- Ca2BiS in R-3m: PET-OMat-S (machine-learned potential) formation energy -1.4 eV atom⁻¹
- SrCa3Cu4 in No. 156, (11-20)-oriented surface, 4.2 Å film: HISS calculated band gap 0.0 eV